## intermetallic Fe3Co2Pt4Ni (Pmm2), (110)-oriented surface, 8.6-Å-thick slab
HSE12s results
theoretical Eg: 0.00 eV

## PuOF (P4/nmm)
rMS-RPBEl results
remark: doubtful: it includes the strain energy of another functional's geometry
E_f: -3.20 eV/atom

## Ge11Si (P31m)
r2SCAN results
a-axis lattice constant: 6.892 Å
c lattice constant: 6.575 Å

## Rb2CuTaSe4 (Fddd), (010) surface, 13.8 Å film
optB88-vdW results
valence band maximum below the vacuum level: 4.43 eV

## SrMnF6 (strontium manganese fluoride) (R-3m)
HSE06 results
a-axis lattice constant: 7.176 Å
c lattice constant: 6.816 Å
density: 4.204 g/cm³
mean NN distance: 1.913 Å
separation of the closest pair of atoms: 1.798 Å
observed: a = 7.02, c = 6.78 Å (BaGeF6 type, powder, X-ray diffraction), density = 4.43 g/cm³ (BaGeF6 type, powder, X-ray density)

## intermetallic Y2NiZn7 (P-4m2), V_{Zn}× (site 5 of 5), 30-atom supercell, elemental reference states
MACE-MPA-0 (machine-learned potential) results
defect formation energy: 0.80 eV

## Cs2Bi2O5 (cesium bismuth oxide) (P1)
AM05 results
remark: doubtful: a reported test of magnetic order or of stability may not show what is said of it
E_f: -1.24 eV/atom

## CsAgSnCl6 (cesium silver tin chloride) (P312), V_{Cl}×, 27-atom supercell
r2SCAN results
total magnetic moment per cell: 1 μB
highest spin magnetic moment among all atomic sites: 0.248 μB

## Pt6Cu5As (platinum copper arsenide) (Immm)
HSE06 results
theoretical Eg: 0.00 eV

## AgGaAl5 (P4/mmm), Cd substituting for Ga, 1 in 4
r2SCAN results
a-axis lattice constant: 3.963 Å
c lattice constant: 7.890 Å
⟨d⟩ from the doped site to its 12 NNs: 2.891 Å
ΔV/V (per-atom volumes): 1.499 %

## rutile-type RuO2, P_{Ru}, 25% P-doped
optB88-vdW results
electronic DOS in a window of about ±0.4 eV centered on the Fermi energy: 0.373 states/eV per atom

## intermetallic Pt7Ag5 (P2/m), (100)-oriented surface, 11.9-Å-thick slab
HSE06 results
remark: doubtful: it includes the strain energy of another functional's geometry
surface energy γ: 1.53 J/m^2

## intermetallic Pd3NiZn2 (Cmmm), (010)-oriented surface, 12.7-Å-thick slab
r2SCAN results
electronic DOS in a window of about ±0.2 eV centered on the Fermi energy: 0.446 states/eV per atom
spin polarisation near the Fermi level: -35.09 %
highest spin magnetic moment among all atomic sites: 1.032 μB

## Cd2HgSSe2 (Cmc21), (110) surface, 12.8 Å film
PBEsol results
electron affinity χ: 4.64 eV

## Mo2Si (molybdenum silicide) (I4/mcm)
PBEsol results
electronic DOS in a window of about ±0.4 eV centered on the Fermi energy: 0.733 states/eV per atom

## Sn3PtS7Te (R3m), neutral Sn vacancy, 24-atom cell, from the pure elements
PBEsol results
defect formation energy: 1.91 eV

## Mg8LaSb6 (magnesium lanthanum antimonide) (R-3), Bi_{Sb}, 1 out of 12
HSE06 results
remark: doubtful: it includes the strain energy of another functional's geometry
substitutional energy: 0.42 eV

## Hf3SiC (Cmcm), (110)-oriented surface, 6.5-Å-thick slab
r2SCAN results
electronic DOS in a window of about ±0.2 eV centered on the Fermi energy: 0.599 states/eV per atom

## KAuC2 (potassium gold carbide) (P4/mmm), Cd_{Au}, 1 out of 8
HSE06 results
theoretical widest band gap in the vicinity of the Fermi level: 2.543 eV
theoretical energy gap between occupied and unoccupied states: 0.000 eV

## YBiO3 (yttrium bismuth oxide) (R3c), Si_{Bi}, 1 out of 6
HSE06 results
substitutional energy: -1.04 eV

## beta-PbO2 (P42/mnm), (110)-oriented surface, 7.1-Å-thick slab
r2SCAN results
surface energy γ: 0.75 J/m^2

## Zr3S4Se2 (P-3m1), P_{Se}, 1 out of 14
r2SCAN+D3(BJ) results
substitutional energy: 2.45 eV

## CaLaPd2As2 (calcium lanthanum palladium arsenide) (P-3m1)
HSE06 results
theoretical Eg: 0.00 eV

## SnSiGe2 (Pmc21), neutral Si-on-Ge antisite (site 2 of 2), 32-atom cell
HSE06 results
theoretical widest band gap in the vicinity of the Fermi level: 0.375 eV
theoretical energy gap between occupied and unoccupied states: 0.375 eV